crystal	space group	theory	result
rhombohedral CrGeSe3	R-3, no. 148	Boltzmann equation in r2SCAN+rVV10	share of the lattice thermal conductivity that is tunnelling between modes at 300 K by the Boltzmann equation in r2SCAN 1.00 %; mean width of the phonons, as a share of their frequency, in r2SCAN with dispersion forces at 300 K 0.7 %
cubic PtGeTe	P213, no. 198	Boltzmann equation in r2SCAN+rVV10	share of the lattice thermal conductivity that is tunnelling between modes at 300 K by the Boltzmann equation in r2SCAN 0.42 %; ratio of the best direction's lattice thermal conductivity to the worst's at 300 K by the Boltzmann equation in r2SCAN 1.00; lattice thermal conductivity in its worst direction at 300 K by the Boltzmann equation in r2SCAN 16.50 W/(m K); mean width of the phonons, as a share of their frequency, at 300 K by the Boltzmann equation in r2SCAN 0.29 %; mean lattice thermal conductivity at 300 K by the Boltzmann equation in r2SCAN 16.50 W/(m K); mean lattice thermal conductivity in r2SCAN with dispersion forces at 300 K in grains of 20 nm 3.268 W/(m K)